{"compound": "the gas-phase dissociative electron attachment e⁻ + CH2NH2 → CH2=NH + H⁻", "system": "parent molecule: aminomethyl radical", "method": "ωB97M-V//ωB97X-D3(BJ)", "remark": "not checked against measurements", "thermochemical onset at 0 K [eV]": 0.86}
{"compound": "CF₃CH₂CH₂⁺ formation from gas-phase CF₃CH₂CH₃ (e⁻ + CF₃CH₂CH₃ → CF₃CH₂CH₂⁺ + H + 2e⁻)", "system": "parent molecule: 1,1,1-trifluoropropane", "method": "B2GP-PLYP-D3(BJ)//ωB97X-D3(BJ)", "remark": "this method's mean absolute error is over its lab check's limit", "thermochemical onset at 0 K [eV]": 13.06}
{"compound": "gas-phase dissociative electron attachment e⁻ + SnCl2(PMe3) → SnCl(PMe3)⁻ (as loosely held pieces) + Cl", "method": "ωB97M-V//ωB97X-D3(BJ)", "remark": "not checked against measurements; a ground state's spin is unsure", "thermochemical onset at 0 K [eV]": 3.38}
{"compound": "dissociative electron ionisation of an isolated RhCl₂Br molecule giving neutral RhClBr, Cl⁺ and 2 outgoing electrons", "method": "CCSD(T)//ωB97X-D3(BJ)", "remark": "not checked against measurements; a ground state's spin is unsure", "thermochemical onset at 0 K [eV]": 15.09}